DFT results

| Compound | Case | Method | Remark | Result |
|---|---|---|---|---|
| amorphous In-Ga-Zn oxide (In:Ga:Zn = 1:2:1) | Zn atom (bonded to 5 O; 2.29 Å from the defect) at interstitial H (charge -1; as H on metal; nearest metals Ga at 1.5 Å, Zn at 2.3 Å, Ga at 3.1 Å, Ga at 3.2 Å and Ga at 3.2 Å) | LAK on r2SCAN geometries | such values missed their lab check; a learned potential made the glass; usually not the lowest form at this charge; the sign means little, as η is near 1 | ⁶⁷Zn quadrupolar coupling constant C_Q 17.0 MHz |
| reduced-density amorphous InGaZnO4 (ρ = 4.75 g cm⁻³) | Zn atom (neighbours O at 1.86, 1.93 and 1.96 Å; nearest metal In at 2.98 Å; 3.28 Å from the defect) at interstitial H (charge +1; as a hydroxyl; nearest metals Ga at 2.4 Å, Zn at 2.6 Å, In at 2.7 Å, Ga at 3.2 Å and Zn at 3.3 Å) | HSE06 on r2SCAN geometries | such values missed their lab check; a learned potential made the glass; includes a lasting rearrangement of the glass | ⁶⁷Zn quadrupolar coupling constant C_Q 48.0 MHz; electric field gradient asymmetry parameter 0.56 |
| non-crystalline In-Zn oxide of metal composition In:Zn = 1:2 | Zn atom (neighbours O at 1.90, 1.91 and 1.96 Å; H at 1.71 Å; nearest metal Zn at 2.88 Å; 1.71 Å from the defect) at an O vacancy holding one H (charge -1; as H on metal; the missing O was bonded to 3 In and 2 Zn; nearest metals In at 1.8 Å, Zn at 2.1 Å, In at 2.3 Å, In at 2.8 Å and Zn at 2.9 Å) | HSE06 on r2SCAN geometries | such values missed their lab check; a learned potential made the glass; it may ionize in a larger cell; metals trap two of the electrons, and in HSE06 such forms are almost never as stable as charge +1 | ⁶⁷Zn quadrupolar coupling constant C_Q 14.5 MHz; electric field gradient asymmetry parameter 0.58 |
| non-crystalline In-Zn oxide of metal composition In:Zn = 1:5 | Zn atom (bonded to 4 O at 1.92 to 1.98 Å), quenched, defect-free, sample ID 6 | HSE06 on r2SCAN geometries | such values missed their lab check; a learned potential made the glass | ⁶⁷Zn quadrupolar coupling constant C_Q -8.5 MHz |
| amorphous In-Ga-Zn oxide (In:Ga:Zn = 1:1:2) | Zn atom (bonded to 4 O; 3.64 Å from the defect) at an O vacancy (charge +2; the missing O was bonded to 4 In; nearest metals In at 2.3 Å, In at 2.4 Å, In at 2.4 Å, Zn at 2.8 Å and In at 3.3 Å) | r2SCAN meta-GGA | such values missed their lab check; a learned potential made the glass; includes a lasting rearrangement of the glass | ⁶⁷Zn quadrupolar coupling constant C_Q 25.7 MHz; electric field gradient asymmetry parameter 0.63 |
| amorphous In-Ga-Zn-O (In:Ga:Zn = 5:1:3) | Zn atom (bonded to 4 O; 2.86 Å from the defect) at an O vacancy holding one H (charge +1; as H on metal; the missing O was bonded to 2 In and 2 Zn; nearest metals Zn at 1.8 Å, In at 2.2 Å, In at 2.2 Å, Zn at 2.9 Å and Zn at 3.5 Å) | HSE06 on r2SCAN geometries | such values missed their lab check; a learned potential made the glass | ⁶⁷Zn quadrupolar coupling constant C_Q 21.3 MHz |
| amorphous In-Ga-Zn-O (In:Ga:Zn = 1:3:6) | Zn atom (bonded to 4 O at 1.90 to 2.32 Å), quenched, defect-free, sample ID 8 | HSE06 on r2SCAN geometries | such values missed their lab check; a learned potential made the glass; the sign means little, as η is near 1 | ⁶⁷Zn quadrupolar coupling constant C_Q 31.8 MHz |
| non-crystalline Ga-Zn oxide of metal composition Ga:Zn = 1:5 | Zn atom (with a share of the trapped electrons; neighbours O at 1.96, 2.06 and 2.20 Å; nearest metal Zn at 2.42 Å; 2.44 Å from the defect) at interstitial H (charge -1; as a hydroxyl; nearest metals Zn at 2.3 Å, Zn at 2.3 Å, Zn at 2.4 Å, Zn at 2.6 Å and Zn at 2.9 Å) | LAK on r2SCAN geometries | such values missed their lab check; a learned potential made the glass; it may ionize in a larger cell; metals trap two of the electrons, and in HSE06 such forms are almost never as stable as charge +1; includes a lasting rearrangement of the glass | ⁶⁷Zn quadrupolar coupling constant C_Q -24.4 MHz; electric field gradient asymmetry parameter 0.73 |
| amorphous In-Ga-Zn-O (In:Ga:Zn = 5:1:6) | Zn atom (bonded to 5 O; 3.60 Å from the defect) at an O vacancy holding two H (charge 0; as two H on metals; the missing O was bonded to 1 In and 2 Zn; nearest metals Zn at 1.9 Å, In at 2.1 Å, Zn at 2.1 Å, Zn at 2.8 Å and Zn at 3.0 Å) | HSE06 on r2SCAN geometries | such values missed their lab check; a learned potential made the glass; includes a lasting rearrangement of the glass | ⁶⁷Zn quadrupolar coupling constant C_Q 13.0 MHz |
| amorphous In-Ga-Zn-O (In:Ga:Zn = 1:3:2) | Zn atom (bonded to 4 O; 2.43 Å from the defect) at interstitial H (charge -1; as a hydroxyl; nearest metals Ga at 2.3 Å, Zn at 2.4 Å, Zn at 2.7 Å, In at 2.8 Å and Ga at 2.8 Å) | LAK on r2SCAN geometries | such values missed their lab check; a learned potential made the glass; metals trap two of the electrons, and in HSE06 such forms are almost never as stable as charge +1; includes a lasting rearrangement of the glass | ⁶⁷Zn quadrupolar coupling constant C_Q 40.5 MHz |
| amorphous In-Ga-Zn oxide (In:Ga:Zn = 10:1:1) | Zn atom (bonded to 4 O at 1.92 to 2.03 Å), defect-free, quenched sample 5 | r2SCAN meta-GGA | such values missed their lab check; a learned potential made the glass | ⁶⁷Zn quadrupolar coupling constant C_Q 19.1 MHz; electric field gradient asymmetry parameter 0.24 |
| amorphous Ga-Zn oxide (Ga:Zn = 1:2) | Zn atom (bonded to 4 O; 3.87 Å from the defect) at an O vacancy (charge +2; the missing O was bonded to 1 Ga and 3 Zn; nearest metals Zn at 2.1 Å, Zn at 2.3 Å, Zn at 2.5 Å, Ga at 3.1 Å and Zn at 3.3 Å) | r2SCAN meta-GGA | such values missed their lab check; a learned potential made the glass; includes a lasting rearrangement of the glass | ⁶⁷Zn quadrupolar coupling constant C_Q 23.3 MHz; electric field gradient asymmetry parameter 0.30 |
| amorphous In-Zn oxide (In:Zn = 1:3) | Zn atom (bonded to 4 O at 1.96 to 2.15 Å), defect-free, quenched sample 6 | r2SCAN meta-GGA | such values missed their lab check; a learned potential made the glass | ⁶⁷Zn quadrupolar coupling constant C_Q 37.8 MHz; electric field gradient asymmetry parameter 0.55 |
| amorphous In-Ga-Zn-O (In:Ga:Zn = 4:1:1) | Zn atom (bonded to 5 O; to 4 O without the defect; 3.96 Å from the defect) at an O vacancy (charge +2; the missing O was bonded to 3 In; nearest metals In at 2.3 Å, In at 2.5 Å, In at 2.8 Å, In at 3.0 Å and In at 3.1 Å) | LAK on r2SCAN geometries | such values missed their lab check; a learned potential made the glass | ⁶⁷Zn quadrupolar coupling constant C_Q 17.8 MHz |
| amorphous In-Ga-Zn-O (In:Ga:Zn = 2:1:2) | Zn atom (bonded to 5 O at 1.91 to 2.22 Å), quenched, defect-free, sample ID 6 | HSE06 on r2SCAN geometries | such values missed their lab check; a learned potential made the glass | ⁶⁷Zn quadrupolar coupling constant C_Q 28.7 MHz |
| amorphous Ga-Zn oxide (Ga:Zn = 2:1) | Zn atom (bonded to 5 O; to 3 O without the defect; 2.54 Å from the defect) at an O vacancy (charge +2; the missing O was bonded to 2 Ga and 1 Zn; nearest metals Ga at 1.9 Å, Ga at 2.2 Å, Zn at 2.5 Å, Ga at 3.4 Å and Ga at 3.5 Å) | r2SCAN meta-GGA | such values missed their lab check; a learned potential made the glass | ⁶⁷Zn quadrupolar coupling constant C_Q 19.2 MHz; electric field gradient asymmetry parameter 0.12 |
| amorphous In-Zn oxide (In:Zn = 1:1) | Zn atom (bonded to 3 O; 3.77 Å from the defect) at an O vacancy holding one H (charge -1; as H on metal; the missing O was bonded to 1 In and 2 Zn; nearest metals Zn at 1.7 Å, In at 1.9 Å, Zn at 2.0 Å, Zn at 3.1 Å and Zn at 3.4 Å) | r2SCAN meta-GGA | such values missed their lab check; a learned potential made the glass; it may ionize in a larger cell; metals trap two of the electrons, and in HSE06 such forms are almost never as stable as charge +1 | ⁶⁷Zn quadrupolar coupling constant C_Q 50.2 MHz; electric field gradient asymmetry parameter 0.22 |
| amorphous Ga-Zn oxide (Ga:Zn = 5:1) | Zn atom (bonded to 4 O; to 3 O without the defect; 3.96 Å from the defect) at an O vacancy holding two H (charge +2; as one H on metal and a hydroxyl; the missing O was bonded to 3 Ga; nearest metals Ga at 1.6 Å, Ga at 2.6 Å, Ga at 3.0 Å, Ga at 3.3 Å and Ga at 3.3 Å) | r2SCAN meta-GGA | such values missed their lab check; a learned potential made the glass | ⁶⁷Zn quadrupolar coupling constant C_Q -12.9 MHz; electric field gradient asymmetry parameter 0.76 |
| non-crystalline Ga-Zn oxide of metal composition Ga:Zn = 1:1 | Zn atom (bonded to 4 O; 3.99 Å from the defect) at interstitial H (charge -1; as H on metal; nearest metals Ga at 1.5 Å, Zn at 2.8 Å, Zn at 2.9 Å, Ga at 3.1 Å and Ga at 3.2 Å) | r2SCAN meta-GGA | such values missed their lab check; a learned potential made the glass; usually not the lowest form at this charge; the sign means little, as η is near 1 | ⁶⁷Zn quadrupolar coupling constant C_Q 25.4 MHz; electric field gradient asymmetry parameter 0.97 |
| amorphous In-Ga-Zn oxide (In:Ga:Zn = 3:1:1) | Zn atom (neighbours O at 1.96, 2.01 and 2.03 Å; H at 1.68 Å; nearest metal In at 3.09 Å; 1.68 Å from the defect) at an O vacancy holding one H (charge -1; as H on metal; the missing O was bonded to 2 In and 2 Zn; nearest metals Zn at 1.9 Å, In at 2.2 Å, In at 2.3 Å, Zn at 2.3 Å and Zn at 3.0 Å) | LAK on r2SCAN geometries | such values missed their lab check; a learned potential made the glass; it may ionize in a larger cell; metals trap two of the electrons, and in HSE06 such forms are almost never as stable as charge +1; the sign means little, as η is near 1 | ⁶⁷Zn quadrupolar coupling constant C_Q -17.7 MHz; electric field gradient asymmetry parameter 0.97 |
| amorphous In-Ga-Zn-O (In:Ga:Zn = 1:1:4) | Zn atom (bonded to 4 O; to 5 O without the defect; 3.60 Å from the defect) at interstitial H (charge -1; as H on metal; nearest metals Zn at 1.6 Å, Zn at 1.7 Å, Ga at 3.0 Å, Ga at 3.1 Å and Zn at 3.6 Å) | r2SCAN meta-GGA | such values missed their lab check; a learned potential made the glass; usually not the lowest form at this charge | ⁶⁷Zn quadrupolar coupling constant C_Q 22.7 MHz; electric field gradient asymmetry parameter 0.57 |
| non-crystalline In-Zn oxide of metal composition In:Zn = 2:1 | Zn atom (bonded to 4 O; to 5 O without the defect; 2.64 Å from the defect) at an O vacancy (charge 0; the missing O was bonded to 3 In and 1 Zn; nearest metals In at 1.2 Å, In at 2.2 Å, In at 2.4 Å, Zn at 2.6 Å and In at 3.6 Å) | LAK on r2SCAN geometries | such values missed their lab check; a learned potential made the glass; it may ionize in a larger cell | ⁶⁷Zn quadrupolar coupling constant C_Q 28.4 MHz |
| amorphous In-Ga-Zn oxide (In:Ga:Zn = 2:1:3) | Zn atom (bonded to 3 O; 3.81 Å from the defect) at interstitial H (charge +1; as a hydroxyl; nearest metals Zn at 2.4 Å, Zn at 2.4 Å, In at 2.5 Å, In at 2.6 Å and In at 2.7 Å) | LAK on r2SCAN geometries | such values missed their lab check; a learned potential made the glass | ⁶⁷Zn quadrupolar coupling constant C_Q 45.9 MHz |
| amorphous In-Ga-Zn oxide (In:Ga:Zn = 3:1:2) | Zn atom (bonded to 4 O; 3.58 Å from the defect) at an O vacancy (charge 0; the missing O was bonded to 3 In and 1 Ga; nearest metals In at 1.9 Å, In at 2.1 Å, In at 2.3 Å, Ga at 2.9 Å and Zn at 3.3 Å) | LAK on r2SCAN geometries | such values missed their lab check; a learned potential made the glass | ⁶⁷Zn quadrupolar coupling constant C_Q 13.4 MHz |